DFT results

compound, symmetry, method, remark, net magnetic moment μ [μ_B/atom]
Mo₂NiCl₈, "C2/m, No. 12", r2SCAN+U+rVV10, -, 0.00
WBa₃As₄, "P4̄2₁c, No. 114", r2SCAN, -, 0.00
WCu₄Se₅, "P2/c, No. 13", r2SCAN+rVV10, the magnetic order is undecided, 0.01
TcNbP₂, "P6̄m2, No. 187", r2SCAN, -, 0.00